Computed values

| Crystal | Space group | System | Functional | Remark | Result |
|---|---|---|---|---|---|
| the reaction HCHO* → CH2* + O* on Ru(0001) precovered with 1.3 PhEt per nm² | - | 1.59 nm² cell, PhEt: ethylbenzene | harmonic transition-state theory on rev-vdW-DF2 | this method missed its lab check on clean surfaces' barriers; any barrier to entering the layer is left out | log10 of the reactive uptake coefficient at 300 °C, excluding site blocking by the layer -0.1 |
| TiO2 glass | - | reaction Ti-O + CH3OH → Ti-OCH3 + H-O of one molecule with one Ti-O bond, at one 1.97 Å bond picked as typical, with the attacked Ti bonded to 6 O, and the leaving O to 3 Ti at angles of 102° and 145° to the bond | r2SCAN on r2SCAN+rVV10 geometries | not checked against measurements; a learned potential made the glass; other bonds change too; the search is unsure in glasses with a metal | pre-reaction complex (PRC) formation energy from the free gas molecule and the empty glass host 2.08 eV |
| monoclinic HfO2 | #14 | Te substituting for O, charge -1, spin 1/2, on the O site with 3 Hf at a mean 2.08 Å, about C1 symmetry, nucleus: Hf with 7 O at 2.05 to 2.28 Å, 5.45 Å from the atom with the most spin | PBEsol on HSE06 geometries | hardly checked against measurements for such a metal; the orbital term is left out, and may be large; the isotropic part lacks core polarization | A_iso(¹⁷⁷Hf) 10.7 MHz; ¹⁷⁷Hf dipolar HFC A_dip (A∥ = A_iso + 2A_dip) -0.32 MHz |
| the aqueous cleavage of the Si-N bond of Si(NH2)(OH)2-NH2 (a cluster model of silicon nitride) by HF2⁻ with NH4⁺ | - | 3 further explicit waters, etchant at 1 mol/L, its parts already together, an alternative to the lowest path found, associative path | LC-ωPBE-D3(BJ)/SMD//B3LYP-D4 | this method missed its lab check; ωB97M-V's Si-N barriers are far below those from measured etch rates | ΔG‡ at 25 °C (maximum rise in G from the reactants or any prior minimum) 25.1 kJ mol⁻¹ |
| HCHO* → HCO* + H* on Rh(111) precovered with 11.9 F/nm² | - | 1.01 nm² cell | r2SCAN+rVV10//rev-vdW-DF2 | the same calculation in rev-vdW-DF2 missed its lab check on clean surfaces' barriers; the barrier may be too high, as the path starts above the reactants' lowest state; any barrier to entering the layer is left out; only an estimate, as no saddle converged; the slab's lower magnetic state isn't used | transition-state energy referenced to the vapor-phase reactant -0.14 eV |
| clean Au(111) | - | ordered monolayer of the phosphonic acid C2H7O3P (R-PO(OH)2 → RPO3H* + ½ H2, R = ethyl) | BEEF-vdW on rev-vdW-DF2 geometries | not checked against measurements; without the herringbone reconstruction; a small difference, which magnifies errors | reaction energy ΔEr per molecule inserted into the monolayer (from 3.43 to 3.92 molecules/nm², negative if downhill) 0.2 eV; reaction energy ΔEr per molecule inserted into the monolayer (from 3.92 to 4.58 molecules/nm², negative if downhill) 0.0 eV |
| elementary step *SiCl3I → *SiCl2I + *Cl on the Si/Ti-terminated (131) facet of TiSi2 (C54 structure, a < b < c) | - | - | RPBE//rev-vdW-DF2 | not checked against measurements; an adsorbate has partly split | reaction energy with each species adsorbed separately -1.56 eV |
| a-InGaZnO (In:Ga:Zn = 2:1:3) | - | O atom (neighbours Ga at 1.87 Å (which has 5 O), Zn at 1.95 Å (4 O), In at 2.03 Å (5 O); 2.87 Å from the defect) at interstitial H (charge -1; as H on metal; nearest metals Zn at 1.5 Å, Zn at 1.8 Å, Zn at 1.9 Å, Zn at 2.9 Å and Zn at 3.4 Å) | HSE06 on r2SCAN geometries | such values missed their lab check; a learned potential made the glass; usually not the lowest form at this charge; includes a lasting rearrangement of the glass | electric quadrupole coupling constant C_Q of the O-17 nucleus 4.51 MHz; electric-field-gradient (EFG) asymmetry η 0.32 |
| H/Si(110) (H-capped everywhere but the reacting site) | - | band of the wag of SiH2 bonded to Cl and Ge (one mode per cell) at the reacting site after the step SiH2Cl2(g) → SiH2Cl* + Cl* (at two bonded surface atoms (bare Si and bare Ge)), 1.3 nm² cell | PBEsol | not checked against measurements; the product may have lower forms; rough, from few k-points | IIR per cell (in-plane, x + y) 98 km/mol |
| a single Cu adatom at a B step (with a triangular microfacet) of Pd(111) | - | - | r2SCAN+rVV10 | this method missed its lab check on metal adatoms; the slab's magnetism may be an artefact | adatom adsorption energy at the lower step edge, referenced to the isolated atom (negative if bound) -4.017 eV |
| (0001)-oriented AlN with three-quarters of a monolayer of fluorine atoms, referenced to the topmost aluminum layer | - | surface Al atom (bonded to 3 N and F; 1.8 Å below the adsorbate-free surface's top heavy atom) beside intact adsorbed AlMe2Cl, coverage 1.00 per nm² | r2SCAN ΔSCF on r2SCAN+rVV10 geometries | its lab check passed, but had no case like this; the slab has an unscreened polarization field; the slab's own field lowers the top's lines by roughly 0.55 eV against the substrate's; its calibration, in a metal, may not carry over; at best metastable, as a reacted form is lower; a bond of the surface opens | Al 2p3/2 core-level binding energy (CLBE, from the surface's pre-adsorption vacuum level, aligned to one measured peak) 80.92 eV |
| Y at the Σ11 (332)[1-10] symmetric tilt grain boundary in bcc Mo | - | one solute atom per 0.93 nm² | r²SCAN | not checked against measurements | segregation energy to the free surface, referenced to a substitutional solute in bulk Mo, without solute migration to another surface site after cleavage (negative favours segregation) -2.59 eV |
| acetylacetone (enol) adsorbed on bare amorphous Al2O3 | - | coverage 0.90 per nm², reacted: split into C5H7O2 (on Al) and H (on O), 1 O-H bond opened | ωB97M-V//r2SCAN+rVV10 | not checked against measurements; one small patch, and a learned potential made the glass; other products may be lower | reaction energy for chemisorption from the gas, with reaction at the surface (negative = exothermic) -3.05 eV |
| 4H-SiC | - | pair made of the C vacancy and a Si antisite on the C site, 4H polytype, charge +1, C1 symmetry, local vibrational mode: the 2nd highest of 2, in a phonon gap | RPBE at r2SCAN's lattice | its lab check passed, but had no case like this | harmonic wavenumber 634 1/cm |
| aqueous cleavage of the Si-O bond of Si(CH3)2-O in the ring Si(CH3)2O(SiH2O)3 (a cluster model of a low-k organosilicate) by F⁻ | - | 3 further explicit waters, etchant at 1 mol/L, associative path | r2SCAN-D4/SMD//B3LYP-D4 | this method missed its lab check | Gibbs free energy of association of the separated reactants into the reactant complex at 25 °C 38.6 kJ mol⁻¹; Gibbs free energy of the first transition state (Si-F bond formation) relative to the separated reactants at 25 °C 62.4 kJ mol⁻¹; free energy ΔG of the reaction intermediate referenced to infinitely separated reactants (adduct, 25 °C) 60.4 kJ mol⁻¹; ΔG‡(TS2) with respect to the separated reactants for Si–O bond scission at 25 °C 76.2 kJ mol⁻¹; relative Gibbs energy of the post-reaction complex (25 °C, separated reactants as zero) 48.2 kJ mol⁻¹ |
| the reaction Co(CH2CHCH2)(CO)3* → Co(CH2CHCH)(CO)3* + H* on Si-terminated CoSi2(111) precovered with 6.1 I per nm² | - | 1.49 nm² cell | harmonic transition-state theory on RPBE//rev-vdW-DF2 | the barrier may be far too high, as the path may not begin at the reactant's lowest pose; the layer rearranges into a higher form than its reference, and a lower one may exist; the search may have missed a lower arrangement of the layer; may be too fast, as any rise to the separated fragments isn't counted; the reactant is unbound in this method, so this means little | log10 k_fwd (s⁻¹) at 200 °C -15.9; log10 k_fwd (s⁻¹) at 300 °C -10.9; log10 k_fwd (s⁻¹) at 400 °C -7.5 |
| amorphous In-Ga oxide (In:Ga = 1:2) | - | O atom (bonded to 1 In and 3 Ga; 3.64 Å from the defect) at an O vacancy holding two H (charge 0; as two H on metals; the missing O was bonded to 1 In and 2 Ga; nearest metals Ga at 2.0 Å, Ga at 2.2 Å, In at 2.3 Å, Ga at 2.8 Å and Ga at 3.5 Å) | LAK on r2SCAN geometries | such values missed their lab check; a learned potential made the glass | electric quadrupole coupling constant C_Q of the O-17 nucleus 1.12 MHz |
| gaseous TeH(hmds) | - | name: (bis(trimethylsilyl)amido)hydridotellurium | ωB97X-D3(BJ) | - | Te–H distance (center to ligand) 1.664 Å; Te-N internuclear distance 2.010 Å; angle H-Te-N 97 degrees |
| ZrSiO4 | #141 | P substituting for Si, net spin 1 μB at charge 0 and 0 μB at charge -1, in a metastable form at charge 0 | r²SCAN | one charge is never the lowest (negative U); it has rearranged away from the named sites; a lower electronic state was found; such values missed their lab check | relaxation energy in charge state 0, from the equilibrium geometry of charge state -1 2.76 eV; relaxation energy in charge state -1, from the equilibrium geometry of charge state 0 1.76 eV |
| β-Si3N4(0001) with 6.0 × 10¹⁴ NH2/cm² and 6.0 × 10¹⁴ NH/cm² | - | etch step (*N)2(*NH)SiF + HF(g) + MeOH(g) → (*N)2SiF2···*NH2 + CH3OH(g) (HF adding across the Si-N back bond (to *NH), with MeOH as the proton's relay), 1.50 nm² cell | HSE06-D3(BJ)//r2SCAN+rVV10 with a CCSD(T) cluster correction | r2SCAN+rVV10 missed its lab check on barriers; a higher saddle may lie on the way | E(TS) − E(adsorbed reactants) 1.63 eV; TS energy relative to isolated reactants 0.21 eV; reverse barrier from the adsorbed products 0.55 eV; overall activation energy (maximum energy rise from any state to any later state, desorption included) 1.69 eV |
| tetragonal BaTiO3 | #99 | Sc substituting for Ba, in the growth that favours it most, with chemical potentials relative to the elements of -2.96 eV for Sc and -2.29 eV for Ba | r2SCAN with HSE06 band edges | the perfect host is probably unstable at 0 K; not checked against measurements | formation energy (charge +1, Fermi level at VBM) -1.95 eV; formation energy for EF in the middle of the band gap -0.30 eV |
| otherwise clean (110)-oriented GaP surface | - | reaction Cl* → Cl(g) (desorption of a radical) at a surface Ga atom, a neighbouring P bears nothing, 1.25 nm² cell | rev-vdW-DF2//r2SCAN+rVV10 | not checked against measurements | desorption reaction energy 2.50 eV |
| zinc-blende GaAs | - | C substituting for Ga, charge +1 | r2SCAN + T-matrix | not checked against measurements; the defect's scattering is probably a little low; a charged defect's resonance can depend on the cell's size | lowest-lying phonon scattering resonance frequency, phase-shift derived, sharp or broad 3.6 THz |
| the reaction C2H2* → 2 CH* on Si-terminated Mo3Si(110) precovered with 11.8 N per nm² | - | 1.35 nm² cell | r2SCAN+rVV10//rev-vdW-DF2 | not checked against measurements; the surface itself rearranges; the layer rearranges into a higher form than its reference, and a lower one may exist; the layer has a lower arrangement that the search missed; may include a further rebuilding of the surface | reaction energy with each species adsorbed separately -1.29 eV |
| a-InGaZnO (In:Ga:Zn = 10:1:1) | - | O atom (bonded to 3 In and 1 Zn; 3.89 Å from the defect) at an O vacancy holding one H (charge +1; as H on metal; the missing O was bonded to 4 In; nearest metals In at 2.0 Å, In at 2.5 Å, In at 2.6 Å, In at 3.4 Å and In at 4.2 Å) | LAK on r2SCAN geometries | such values missed their lab check; a learned potential made the glass | electric quadrupole coupling constant C_Q of the O-17 nucleus -2.22 MHz |
| V-doped 4H-SiC (P6₃mc, 1.3×10²¹ cm⁻³, 2.78% of C sites substituted) | - | periodic array of neutral dopants, site beside 4 Si (hexagonal), at the undoped r2SCAN lattice, site symmetry m, no spin-orbit coupling | r²SCAN | not checked against measurements; another form is close in energy, and other methods may prefer it | mean energy of the minority-spin V d level in the conduction band above the valence band edge 3.59 eV; E − EV at the bottom of the minority-spin V d conduction-band level 2.88 eV; top of the minority-spin-channel V d band inside the conduction band, referenced to the VBM 4.57 eV; occupancy of the minority-spin V d resonance in the conduction band 0.0 %; V character of the minority-spin V d resonance in the conduction band 42 % |
| hydroxylated w-ZnO(10-10), 3.0 OH_t + 3.0 OH_b + 3.0 H2O per nm² | - | surface O atom (bonded to 3 Zn, and to Al of the adsorbate; 1.5 Å below the adsorbate-free surface's top heavy atom) beside the adsorbed product of the step O-H* + AlCl3 → O-AlCl2* + HCl, coverage 0.75 per nm² | PBEsol ΔSCF on r2SCAN+rVV10 geometries | its lab check passed, but had no case like this; the product may have lower forms | O 1s core-level binding energy (CLBE, from the surface's pre-adsorption vacuum level, aligned to one measured peak) 535.95 eV; XPS chemical shift of O 1s from the substrate component 0.91 eV |
| a-InGaZnO (In:Ga:Zn = 1:4:1) | - | O atom (bonded to 2 Ga and 1 Zn; 3.33 Å from the defect) at an O vacancy (charge +2; the missing O was bonded to 3 Ga; nearest metals Ga at 2.3 Å, Ga at 2.3 Å, Ga at 2.9 Å, Zn at 3.0 Å and Ga at 3.0 Å) | HSE06 on r2SCAN geometries | such values missed their lab check; a learned potential made the glass; includes a lasting rearrangement of the glass | electric quadrupole coupling constant C_Q of the O-17 nucleus 6.86 MHz |
| Zn(C2H5)2 adsorbed on a (111) iridium surface already carrying 3.1 acetylacetonate groups per square nanometer | - | 1.61 nm² cell, acac: acetylacetonate | rev-vdW-DF2 | the layer has a lower arrangement that the search missed; the search may have missed a lower arrangement of the layer; a rough estimate, and no saddle | E_pen through the adlayer (relative to the gas phase) 0.43 eV |
| amorphous SiO2 with 4.1 OH per nm² | - | gain peak (mostly the O-H stretch of hydrogen-bonded OH bonded to Si) in the infrared difference spectrum (after less before, reacting groups only, field normal to the surface, 20 cm-1 line width) of the step (O)2Hf(NEtMe)2* + H2O → (O)2Hf(NEtMe)(OH)* + HNEtMe (earlier: Hf(NEtMe)4 binds at O-H and loses NEtMe as HNEtMe, then the grafted group loses NEtMe as HNEtMe to another O-H), 1.5 nm² cell | r2SCAN+rVV10 | such values missed their lab check in r2SCAN+rVV10; one small patch, and a learned potential made the glass; the product may have lower forms | harmonic wavenumber 3506 1/cm |
| the reaction Al(N(CH3)2)(Cp)* → Al(Cp)* + N(CH3)2* on Al-terminated Ni2Al3(10-11) | - | - | RPBE//rev-vdW-DF2 | this method puts whole depositions too far uphill | reaction energy with each species adsorbed separately -0.71 eV |
| an NbOI2-type monolayer of TaOClI (Cl above, I below) | - | relaxed from a polar start | PBEsol with spin-orbit coupling | not checked against measurements; it has no polar well | valence band maximum relative to the vacuum above (at 0.17 of the way from X to S) -5.733 eV; conduction band minimum at 0.92 of the way along Γ–Y relative to the top vacuum level -4.969 eV |